Calculated properties

wurtzite AlN (P6₃mc), defect pair of aluminum-site hafnium and aluminum-site scandium (HfAl–ScAl), -1 charge state, spin-1, near-Cs symmetry by HSE06 -> net unpaired spin on all aluminum atoms combined 0.33 electrons, net unpaired spin on all hafnium atoms combined 0.66 electrons, net unpaired spin on all nitrogen atoms combined 0.45 electrons, net unpaired spin on all scandium atoms combined 0.55 electrons
α-aluminum(III) oxide (R-3c, No. 167), Bi on the Al site, -1 charge state, S = 1/2, symmetry close to C3 by PBEsol on HSE06 geometries -> net unpaired spin on all aluminum atoms combined 0.06 electrons, net unpaired spin on all bismuth atoms combined 0.45 electrons, net unpaired spin on all oxygen atoms combined 0.48 electrons